Computed values

α-VO(SO4) | the RPA on formation and cohesion (on r2SCAN's orbitals) (remark: from bcc V and O2 molecules) | formation energy by the RPA: -1.833 eV per atom; vs experimental value: VO(SO4) (phase not stated): formation enthalpy -312.5 kcal/mol (298 K)
Mo2CoB2 (Immm) | r²SCAN | volume: 10.1 Å³/atom
Ga2 Hf1 Pd1 (Pnma, No. 62) | r²SCAN | net magnetic moment: 0.00 μB/atom
Au3 Pd2 (Cmcm, No. 63) | r²SCAN | volume: 16.5 Å³/atom